DFT results

Crystal; Case; Functional; Remark; Activation enthalpy at 298 K (one step, from separated reactants) [kJ/mol]
gas-phase reaction Sr(dmap)2 + H2O → Sr(OH)(dmap) + Hdmap; dmap: 1-dimethylamino-2-propoxo; ωB97M(2)//PBE0-D3(BJ); "not checked against measurements; the saddle lies below the separated products; the reactants first form a complex; the barrier from the reactants' complex may be much higher"; -92.2